First-principles data

When Cs2SrCdCl6 (Fm-3m) (+1.6% biaxial strain in the (110) plane) is calculated with PET-OMAD-S (machine-learned potential), the mean atomic volume is 32.0 A^3/atom.
We ran DFT-PBEsol on HfMoSi2C4 (P3m1) and found that its E_form is 0.09 eV per atom.
We ran DFT (r2SCAN) on Mg3Pd3Zn2 (Immm) and found that its E_form is -0.57 eV per atom.
We ran PET-OMat-S (machine-learned potential) on TaPt (Cmcm) (remark: without LO-TO splitting) and found that its highest phonon wavenumber at q = 0 (without LO–TO splitting) is 176 cm-1.